At the WC level, spinel Al2S4Zn shows a hole mass (harmonic mean over directions) of 0.602 m_e. At the DFT (LDA) level, orthorhombic ordered W0.25Mo0.75Te2 (space group Imm2) (-0.75% uniaxial strain along [001]) shows a hole mass (harmonic mean over directions) of 1.380 m_e. According to revTPSS, Ag2TeO3 (space group Pma2) has a hole mass (harmonic mean over directions) of 1.539 m_e. According to DFT (LDA), trigonal ordered MoSe0.5Te1.5 (space group P3m1) (+0.75% biaxial strain in the (0001) plane) has a hole mass (harmonic mean over directions) of 1.543 m_e.